DFT results

formula & space group & system & method & remark & result \\
\hline
diffusion of the pair of substitutional Si and a vacancy on Ti sites along the Σ13 (510)[001] symmetric tilt grain boundary in rock-salt TiN & - & - & DFT-r2SCAN & not checked against measurements; not relaxed in its magnetic state & segregation energy from the same defect in bulk TiN (negative if bound) -1.37 eV \\
amorphous In-Ga-Zn oxide (In:Ga:Zn = 5:1:6) & - & O atom (bonded to 1 In, 1 Ga and 2 Zn at 1.87 to 2.15 Å), defect-free, quenched sample 5 & LAK on r2SCAN geometries & such values missed their lab check; a learned potential made the glass & quadrupole coupling C_Q of ¹⁷O 1.58 MHz \\
(111)-oriented polar orthorhombic ZrO$_{2}$ (space group Pca2_1) between short-circuited (0001)-oriented ruthenium electrodes & - & 6 cation planes thick, hcp Ru strained to fit the film, abrupt single-domain model, polarization counted from cubic fluorite, polarized from bottom to top, with one O vacancy just under cation plane 2 from the bottom (by its place in the cubic fluorite), on a site that is fourfold in the bulk, one per 46 Å², neutral cell & r2SCAN+rVV10 & not checked against measurements; the defect may be spread over several sites & distance from the emptied site to the nearest Zr (after relaxation) 2.09 Å; distance from the emptied site to the nearest O (after relaxation) 1.79 Å \\
SiO$_{2}$/4H-SiC(11-20) & - & O atom (bonded to 2 Si at 1.56 to 1.65 Å with an angle of 172°; 4.4 Å from the defect's centre; 4.6 Å into the amorphous SiO2 from the interface) at an O vacancy (charge -2; 2.0 Å into the amorphous SiO2 from the interface) in a stack & HSE06 ΔSCF & atoms' shifts narrowly missed their lab check; one small model of the interface; its carriers may lie in a trap of the stack's own; the defect has rebonded away from its first site; not converged with the cell's size & core-level O 1s binding-energy shift (relative to the same atom without the defect) -1.98 eV \\
reaction NiCl$_{2}$* + H* → NiCl* + HCl* on Al/Ni-terminated NiAl(110) precovered with 12.8 H per nm² & - & surface cell area 0.94 nm² & RPBE//rev-vdW-DF2 & the layer rearranges into a higher form than its reference, and a lower one may exist & activation barrier from the separately adsorbed reactants 0.70 eV; reverse activation barrier from the separately adsorbed products 0.25 eV; energy of the transition state less that on the clean surface, both relative to the gas -0.01 eV \\
4H-SiC & P63mc & Hg on Si's site, 4H polytype, charge +1, spin 3/2, on the hexagonal site of Si, about C3v symmetry, nucleus: Si with 4 C at 1.86 to 1.88 Å, 1.86 Å from the atom with the most spin, mean of 3 alike, the higher in isotropic coupling's size of 2 such & r2SCAN on HSE06 geometries & the isotropic part lacks core polarization & isotropic ²⁹Si hyperfine coupling a 5.71 MHz; axial ²⁹Si hyperfine coupling b (A∥ = a + 2b) -0.35 MHz \\
amorphous gallium-zinc oxide (1:2 Ga:Zn) & - & O atom (bonded to 2 Ga and 1 Zn; 3.32 Å from the defect) at an O vacancy holding two H (charge +2; as one H on metal and a hydroxyl; the missing O was bonded to 4 Zn; nearest metals Zn at 1.8 Å, Zn at 1.9 Å, Zn at 2.1 Å, Zn at 2.4 Å and Zn at 3.4 Å) & LAK on r2SCAN geometries & such values missed their lab check; a learned potential made the glass & quadrupole coupling C_Q of ¹⁷O 4.13 MHz \\
adsorbate-free Ta(110) surface & - & ordered monolayer of the thiol C12H23F3S (R-SH → RS* + ½ H2, R = 12,12,12-trifluorododecyl) & rev-vdW-DF2 & this kind of calculation missed its lab check & packing density with the lowest energy per molecule (out of 3.26, 3.72 and 4.35) 3.26 molecules/nm² \\
a-InGaZnO (In:Ga:Zn = 10:1:1) & - & In atom (bonded to 5 O; 2.78 Å from the defect) at an O vacancy holding two H (charge +2; as one H on metal and a hydroxyl; the missing O was bonded to 3 In and 1 Ga; nearest metals Ga at 1.8 Å, In at 2.2 Å, In at 2.5 Å, In at 2.8 Å and In at 3.6 Å) & DFT-r2SCAN & such values missed their lab check, which had only other elements; a learned potential made the glass; includes a lasting rearrangement of the glass; the sign means little, as η is near 1 & quadrupole coupling C_Q of ¹¹⁵In 133 MHz; field-gradient asymmetry η 0.95 \\
rhombohedral Ge1 Te1 & R3m & polar rhombohedral phase, (0001)[-12-10] shear, remaining stresses relaxed & DFT-r2SCAN & not checked against measurements; the functionals may not fail in the same way; the crystal gives way abruptly & engineering shear strain at the peak stress 5.7 % \\
cubic Al2 Au1 & Fm-3m & vacancy-mediated Zn diffusion, on the Al sublattice, in a pair with one Al vacancy & PBEsol on r2SCAN geometries & the same calculation in r2SCAN missed its lab check & activation energy of diffusion at a fixed vacancy concentration 0.95 eV \\
Mo(110)/wz-ZnO(0001)/Mo(110) heterostructure under short-circuit conditions & - & 8-cation-layer film, bcc Mo coherently strained to the film, monodomain & r2SCAN+rVV10 & not checked against measurements & mean out-of-plane polar cation-anion offset in the bulk 0.63 Å \\
edge-site SiH$_{2}$-Si bond of a Si10 cluster model of H-terminated Si(100), oxidized in water by a H$_{2}$O$_{2}$ + HCl mixture & - & 1 mol dm⁻³ preassociated etchant, 3 further water molecules treated explicitly, oxidation in one elementary step & ωB97M-V/C-PCM//B3LYP-D4 & this method missed its lab check & Gibbs energy of the reactant complex relative to the separated reactants (25 °C) 33.8 kJ/mol; Gibbs energy of the transition state relative to the separated reactants (2 Si-O bonds form, Si-Si breaks, O-O breaks and 2 H transfers, 25 °C) 140.5 kJ/mol; Gibbs energy of the product complex relative to the separated reactants (25 °C) -450.0 kJ/mol \\
near-interface V_O, SiO$_{2}$ on the polar faces of Al$_{0.25}$Ga$_{0.75}$N & - & depth 4.1 Å in a-SiO$_{2}$ from interface 2 with the N face (000-1) of Al$_{0.25}$Ga$_{0.75}$N, site with 2 Si neighbours & DFT-r2SCAN & one site in one model; a metastable level in HSE06; the same calculation in HSE06 missed its lab check & transition level above valence band of Al0.25Ga0.75N (+2/+1) 0.52 eV; transition level above valence band of Al0.25Ga0.75N (+1/0) 0.54 eV \\
monoclinic Ga1 In1 O4 Zn1 & P2/m & N$_{\mathrm{O}}$–V$_{\mathrm{In}}$ complex, Ga and Zn ordered in rows, charge -1, spin 1/2, on the In site with 6 O at a mean 2.19 Å and the O site with 1 Ga and 3 In at a mean 2.15 Å, about C1 symmetry, nucleus: N with 1 O at 1.35 Å, 1 Ga at 2.00 Å and 1 In at 2.23 Å, part of the defect and with the most spin & PBEsol on HSE06 geometries & this charge is never the stable one; the sign means little, as η is near 1 & quadrupole coupling eQVzz/h of ¹⁴N -4.19 MHz \\
adsorbate-free Ru(0001) surface & - & ordered monolayer of the phosphonic acid C12H27O3P (R-PO(OH)2 → RPO3H* + ½ H2, R = dodecyl), coverage 3.97 molecules nm⁻², 1 per surface cell & r2SCAN+rVV10 on rev-vdW-DF2 geometries & not checked against measurements & reaction energy per molecule (from the uncoated surface and the gas, negative if favourable) -3.27 eV; work function of the uncoated surface 5.17 eV \\
reaction SiH3N(CH3)2* → N(CH3)2* + SiH3* on Ni-terminated δ-Ni2Si(100) (axes b < a < c) precovered with 22.9 Ni per nm² & - & surface cell area 1.05 nm² & rev-vdW-DF2 & this method missed its lab check on clean surfaces' barriers; a pose with a barely broken bond is lower; an adsorbed state may be short-lived; it may split as it lands & activation barrier from the adsorbed reactant 1.18 eV \\
a-InGaZnO (In:Ga:Zn = 2:3:1) & - & O atom (bonded to 1 In, 1 Ga and 1 Zn; 3.99 Å from the defect) at an O vacancy (charge +2; the missing O was bonded to 2 In and 1 Ga; nearest metals In at 1.7 Å, Ga at 2.1 Å, In at 2.5 Å, Ga at 2.8 Å and Zn at 3.0 Å) & DFT-r2SCAN & not checked against measurements; a learned potential made the glass; includes a lasting rearrangement of the glass; without the cell's charged background, about 0.2 eV higher per unit of positive charge; with the core hole its sign may differ & initial-state O 1s binding-energy shift (relative to its element's mean in the defect-free film) -0.20 eV; initial-state O 1s binding-energy shift (relative to the same atom without the defect) -0.14 eV \\
gas-phase reaction CpMo(CO)2(CH2CHCH2) + Al(CH$_{3}$)$_{2}$Cl → CpMo(CO)2Cl + Al(CH$_{2}$CHCH$_{2}$)(CH$_{3}$)$_{2}$ & - & - & r2SCAN-D4//ωB97X-D3(BJ) & not checked against measurements; one step's saddle wasn't found in DFT & transition-state enthalpy at 298 K (relative to the separated reactants, singlet path, step 1 of 2) 92.7 kJ/mol \\
reaction of In(CH$_{3}$O)Cl$_{2}$ with CH$_{3}$OH to form In(CH$_{3}$O)$_{2}$Cl and HCl in the gas phase & - & - & ωB97X-D3(BJ) & - & reaction entropy at 298 K and 1 bar -16.1 J/(mol K); zero-point contribution to the reaction enthalpy -11.6 kJ/mol \\
Mo(CO)6 at the θ-TaN(0001) surface, fully NH-terminated on the next N sites & - & associative (non-dissociative) adsorption at 1.12 nm⁻² & rev-vdW-DF2 & not checked against measurements; an idealized termination & adsorption energy (negative if bound) -0.36 eV \\
La$_{2}$Si$_{2}$O$_{7}$ (amorphous) & - & reaction La-O + H2 → La-H + H-O of one molecule with one La-O bond, one 2.36 Å bond screened for low saddle-point and product energies, nearest neighbours 7 O for the attacked La and 3 La for the leaving O, whose remaining bonds lie 109° and 110° from this one & transition-state theory on r2SCAN+rVV10 & not checked against measurements; a learned potential made the glass; may be several orders of magnitude too high; the search is unsure in glasses with a metal; the attacked bond doesn't fully break; no tunnelling or back reaction & log10 of the rate per bond in s⁻¹ (in equilibrium with the gas at 1 bar, 25 °C) 0.7 \\
OH-terminated amorphous SiO$_{2}$ (4.1 OH nm⁻²) & - & band of the twist of CH2 bonded to C and Si (mixed with the rock of CH3 bonded to C; one mode per cell) at the reacting site before the step O-H* + O-Si(nPr)Cl2* → (O)2Si(nPr)Cl* + HCl (earlier: Si(nPr)Cl3 binds at O-H and loses Cl as HCl), cell area 1.5 nm² & rev-vdW-DF2 & such values missed their lab check in r2SCAN+rVV10; one small patch, and a learned potential made the glass & harmonic wavenumber 987 cm-1 \\
ring ligand loss from adsorbed Ni(cyclo[CCHCHCHCH])(NO) to give Ni(NO)* and cyclo[CCHCHCHCH]* on the Al termination of Ni$_{2}$Al$_{3}$(10-11) & - & - & harmonic transition-state theory on r2SCAN+rVV10//rev-vdW-DF2 & the same calculation in rev-vdW-DF2 missed its lab check on barriers; a ligand is bound by another atom than usual; the surface itself rearranges; a lower path, on which other bonds change too, may exist; a lower minimum than the products' lies just after the saddle; DFT didn't follow the whole path & log10 of the backward rate constant in s⁻¹ (300 °C, per site at unit coverages) -5.3 \\
bare Ti(0001) & - & ordered monolayer of the phosphonic acid C18H39O3P (R-PO(OH)2 → RPO3H* + ½ H2, R = octadecyl) & rev-vdW-DF2 & this kind of calculation missed its lab check; r2SCAN+rVV10's magnetism here may be an artefact; at one density or more, without spin, though the layer may be magnetic; at one density or more, a packing that reacted further is lower, so the layer may not last; at one density or more, a packing with broken molecules is lower, so the layer may not last & packing density with the lowest energy per molecule (out of 3.37, 3.85 and 4.49) 4.49 molecules/nm² \\
wurtzite AlN & P63mc & S on N's site next to a vacancy of Al, charge -1, spin 1/2, about C1 symmetry, nucleus: N with 3 Al at 1.87 to 1.89 Å, with the most spin & DFT-HSE06 & - & net p spin on the atom (in its PAW sphere) 0.520 electrons \\
trigonal C1 W2 & P-31m & point defect K$_{\mathrm{W}}$ & PBEsol on r2SCAN geometries & not checked against measurements & solution energy (against bulk K and bulk W) 5.44 eV \\
tetragonal Al2 As1 Sb1 & P-4m2 & point defect Pb$_{\mathrm{Al}}$, alloy with ordered site occupancies & r2SCAN+rVV10 with HSE06 band edges & this method missed its lab check on levels & zero phonon line (hole capture at charge 0) 1.01 eV; relaxation energy (hole capture at charge 0) 0.22 eV; mean phonon energy (hole capture at charge 0) 23 meV; lower bound on the Huang Rhys factor (hole capture at charge 0) 9.5; classical barrier to nonradiative capture (hole capture at charge 0) 0.72 eV; emission width at 300 K (hole capture at charge 0) 0.26 eV \\
Ti-doped polar orthorhombic Hf$_{0.5}$Zr$_{0.5}$O$_{2}$ (Pca2₁) with Ti on 12.5% of cation sites & - & (001) film, -2% biaxial strain, Hf$_{14}$Zr$_{14}$Ti$_{4}$O$_{64}$ SQS cell, single domain, axis 1 = long axis, axis 3 ∥ P (fluorite reference) & DFT-r2SCAN & not checked against measurements & elastic constant C44 90 GPa; elastic constant C55 92 GPa; elastic constant C66 141 GPa \\
CH$_{2}$CHCH$_{2}$-precovered Ir(111) (2.9 CH$_{2}$CHCH$_{2}$ per nm²) with adsorbed CH$_{3}$O & - & surface cell area 1.03 nm² & rev-vdW-DF2 & - & shortest bond from adsorbate O to surface Ir 2.01 Å; longest C-H bond length within the adsorbate 1.12 Å; C-O bond length within the adsorbate 1.40 Å \\
a 5-layer stack of MoSe2 in AbA BcB CaC AbA CaC stacking & - & sites lettered from the bottom, anions in capitals & HSE06 on r2SCAN+rVV10 geometries & not checked against measurements & valence band maximum relative to the vacuum above (at Γ) -5.418 eV; share of the valence band maximum on layer 1 from the bottom 1 %; share of the valence band maximum on layer 2 from the bottom 11 %; share of the valence band maximum on layer 3 from the bottom 36 %; share of the valence band maximum on layer 4 from the bottom 42 %; share of the valence band maximum on layer 5 from the bottom 10 % \\
cubic Be1 Cu1 & Pm-3m & shear plane (112), shear direction [-1-11], remaining stresses zero & DFT-PBEsol & - & true shear stress (at 1.4% shear strain) 0.62 GPa; true shear stress (at 3.5% shear strain) 1.41 GPa; true shear stress (at 7% shear strain) 2.44 GPa; true shear stress (at 10.5% shear strain) 3.07 GPa; true shear stress (at 14% shear strain) 3.37 GPa; true shear stress (at 17.5% shear strain) 3.84 GPa \\